First-principles data

When ZrTi2Ni4Sb4 in I-42m, tetragonal is calculated with r2SCAN, the gap slope with pressure is 3.6 meV/GPa, the theoretical gap slope with log volume is -0.44 eV, the theoretical least direct gap slope with log volume is -0.60 eV and the hydrostatic bulk modulus is 122 GPa.
We ran r²SCAN+U on Ca3Mn2Si3O12 in I41/a, tetragonal and found that its nearest neighbours (Si–O) is 1.62 Å, its nearest neighbours (Mn–O) is 1.91 Å and its nearest neighbours (Ca–O) is 2.32 Å.
We ran r²SCAN+rVV10 on AuSbSe in Cm, monoclinic and found that its electrons per atom (filled shells, Se 4p) is 4.5 and its band centre from the Fermi level (filled shells, Se 4p) is -3.80 eV.
When LaPt2 in P6/mmm, hexagonal is calculated with r2SCAN, the unscreened plasma energy of free electrons is 3.86 eV, the least unscreened plasma energy over polarisations is 3.53 eV, the lowest plasmon is 8.58 eV, the sunlight absorbed by an opaque piece is 51 %, the daylight through a 10 nm film is 17 % and the width of hyperbolic range is 0.00 eV.
We ran r2SCAN on Rb2U3TcO12 in R-3m, rhombohedral and found that its electron density of states mass is 7.3 m_e, its effective density of conduction states at 300 K is 5e+20 per cm³, its distance to the next conduction band of its spin is 0.03 eV, its distance to the conduction bottom of the other spin is 0.04 eV, its hole mass is 2.1 m_e and its hole density of states mass is 2.5 m_e.
When RbMoO(PO4)Cl in P4/nmm, tetragonal is calculated with HSE06, the theoretical least direct gap is 2.85 eV.
When Cs2I4O11 in P21/c is calculated with r2SCAN, the electron mass (along a) is 1.4 m_e, the electron mass (along b) is 2.2 m_e and the electron mass (normal to the ab plane) is 15 m_e.
When MgW2O6 in Pmn21, orthorhombic is calculated with r²SCAN+U, the density is 7.78 g/cm³.